compound & space group & case & method & remark & result \\
\hline
SnGe2SiO8 & P3m1 & - & PBEsol & - & hole effective mass (harmonic mean over directions) 2.800 m_0 \\
ordered Ga0.5Al0.5N & P3m1 & - & optB86b-vdW & - & hole effective mass (harmonic mean over directions) 0.655 m_0 \\
tetragonal PbTiO3 & - & under uniaxial strain of +3% in the [001] direction & PBE & doubtful: it relaxed to a cell whose proportions differ from the given one's by over 8% & hole effective mass (harmonic mean over directions) 0.618 m_0; strain energy 1.110 meV per atom; axial stress under uniaxial loading (tensile positive) 0.899 GPa \\
Sb2Se3 & - & 2D slab & r²SCAN & doubtful & hole effective mass (harmonic mean over directions) 0.572 m_0 \\
delafossite CuRhO2 & - & - & PBE & - & hole effective mass (harmonic mean over directions) 2.088 m_0 \\
LaBiAl2O6 & R32 & - & PBE+D4 & - & hole effective mass (harmonic mean over directions) 1.819 m_0 \\
LaYHf2O7 & Imma & - & PBEsol & doubtful & hole effective mass (harmonic mean over directions) 0.751 m_0 \\
LaLuAl2O6 & I-42m & [110] axis strained by +2%, remaining dimensions unchanged & PBE & doubtful & hole effective mass (harmonic mean over directions) 1.181 m_0 \\
Sr2HfTiO6 & P4/m & - & r²SCAN & - & hole effective mass (harmonic mean over directions) 1.244 m_0 \\
ordered In0.5Ga0.5Se & R3m & - & PBE+D2 & - & hole effective mass (harmonic mean over directions) 0.121 m_0 \\
AlNbO4 & Pbcn & +1.2% biaxial strain in the (001) plane & PBEsol & - & hole effective mass (harmonic mean over directions) 1.459 m_0; strain energy 3.547 meV per atom; mean biaxial stress (tension positive) 4.663 GPa \\
In2AlN3 & P-3m1 & under uniaxial strain of -1.2% in the [11-20] direction & PBEsol & - & hole effective mass (harmonic mean over directions) 0.628 m_0; strain energy 1.486 meV per atom; axial stress under uniaxial loading (tensile positive) -3.463 GPa \\
Ba2SnZrO6 & P4/mmm & - & PBEsol & doubtful & hole effective mass (harmonic mean over directions) 1.095 m_0 \\
wurtzite MgO & P63mc & +5.4% shear strain between [1-100] and [0001] & PBE+D3(BJ)-ATM & - & hole effective mass (harmonic mean over directions) 1.040 m_0 \\
K4AgAuBi2 & C2/m & -1% (100) biaxial strain & PBEsol & - & hole effective mass (harmonic mean over directions) 1.194 m_0; strain energy 0.600 meV per atom; mean biaxial stress (tension positive) -0.265 GPa \\
GeSi5N8 & Pm & +3% biaxial strain in the (001) plane, other dimensions held & GFN1-xTB (tight binding) & - & hole effective mass (harmonic mean over directions) 1.867 m_0; strain energy 26.25 meV per atom; mean biaxial stress (tension positive) 11.38 GPa \\
zinc-blende AlN & - & (111)-plane biaxial strain: +2%, cell clamped out of plane & WC & - & hole effective mass (harmonic mean over directions) 0.623 m_0 \\
AlGa2PAs2 & Imm2 & - & SCAN & - & hole effective mass (harmonic mean over directions) 0.198 m_0 \\
WSSe & P-6m2 & - & PBE+D3(BJ) & - & hole effective mass (harmonic mean over directions) 0.706 m_0 \\
Al3PAs2 & P3m1 & - & PBEsol & - & hole effective mass (harmonic mean over directions) 0.269 m_0; VRH shear modulus G 41.55 GPa; Young's modulus (Voigt–Reuss–Hill average) 105.6 GPa; C11 140.4 GPa; C12 49.43 GPa \\
AlB3N2P2 & Pmm2 & - & rev-vdW-DF2 & - & hole effective mass (harmonic mean over directions) 0.373 m_0 \\
Na2YTe2F & Cmmm & - & WC & - & hole effective mass (harmonic mean over directions) 0.690 m_0; VRH shear modulus G 20.15 GPa; Young's modulus (Voigt–Reuss–Hill average) 51.46 GPa; Poisson's ratio from the Hill-averaged bulk and shear moduli 0.277; longitudinal wave velocity of the polycrystalline aggregate 4.013 km s⁻¹ \\
Ag2O3 & Fdd2 & - & PBE & - & hole effective mass (harmonic mean over directions) 3.129 m_0 \\
Ag2PbO2 & C2/c & (001)-plane biaxial strain: +3%, cell clamped out of plane & PBE & doubtful & hole effective mass (harmonic mean over directions) 1.105 m_0 \\
Ge4SSeTe2 & Pm & - & rev-vdW-DF2 & - & hole effective mass (harmonic mean over directions) 0.138 m_0 \\
Ge5SiN8 & R-3m & - & PBEsol & - & hole effective mass (harmonic mean over directions) 0.744 m_0 \\
ordered ZrS1.5Se0.5 & P3m1 & - & PBE+D3(BJ) & - & hole effective mass (harmonic mean over directions) 0.303 m_0; VRH shear modulus G 27.39 GPa; Young's modulus (Voigt–Reuss–Hill average) 66.60 GPa; C11 131.2 GPa; C12 26.26 GPa \\
ZnPtF6 & R-3 & under uniaxial strain of +1% in the [11-20] direction & vdW-DF-cx & doubtful & hole effective mass (harmonic mean over directions) 3.281 m_0 \\
CsPbIClBr & Pmmm & [010], [100] shear strain component = +4.5% & PBEsol & - & hole effective mass (harmonic mean over directions) 0.140 m_0; strain energy 1.633 meV per atom; shear stress τ 0.280 GPa \\
Y2GeHfO7 & Cm & - & PBE & doubtful & hole effective mass (harmonic mean over directions) 4.727 m_0 \\
GeZr2O6 & C222 & in the GeTi2O6 lattice & r²SCAN & doubtful & hole effective mass (harmonic mean over directions) 3.374 m_0 \\
cubic PbHfO3 & Pm-3m & - & AM05 & doubtful & hole effective mass (harmonic mean over directions) 0.468 m_0 \\